Simulation summary

hydroxylated wurtzite ZnO(0001), with 5.6 bridging OH per nm², etch step *Zn + *OH + HI(g) → *Zn-I + H2O(g) (HI turning OH into H2O), 1.08 nm² cell
functional: r2SCAN+rVV10
remark: the polar slab has an unscreened field
length of the new Zn-I bond in the product: 2.78 Å